Formula & Symmetry & Case & Method & Result \\
\hline
NaYV2O6 & Pmc21 & bands: r2scan, kelvin: 600 & r2SCAN+DMFT on the frontier bands at 600 K, paramagnetic & paramagnetic gap from DMFT on the frontier bands 0.0 eV \\
NbNa₂Se₃ & P3̄1m & bands: r2scan, kelvin: 600 & r2SCAN+DMFT on the frontier bands at 600 K, paramagnetic & paramagnetic gap from DMFT on the frontier bands 0.0 eV; single-axis long-lived local moment of the paramagnetic phase with the frontier bands treated in DMFT 0.7 Bohr magnetons \\